| Formula | Case | Method | Remark | Result |
|---|---|---|---|---|
| fluorinated monoclinic HfO2(-111), with 18.3 F per nm² | one impact of a neutral 75 eV Ar atom, incident along the normal, aimed at a point 0.1 Å from the highest Hf atom, on a line that passes 0.54 Å from F 1.8 Å above the top and 0.10 Å from Hf at the top, slab at 0 K | r2SCAN molecular dynamics | not checked against measurements; one trajectory, not a mean | number of the slab's bonds left broken (between the atoms that remain, after relaxing) 7; number of new bonds in the slab (between the atoms that remain, after relaxing) 7 |
| 1L-WS$_{2}$ | one impact of a neutral 15 eV Ar atom, perpendicular incidence, impact site 0.1 Å from the centre of the largest hollow among the top atoms, path missing one top S by 1.73 Å and another top S by 1.87 Å, slab temperature 0 K | r2SCAN molecular dynamics | not checked against measurements; one trajectory, not a mean | number of the slab's bonds left broken 0.00 |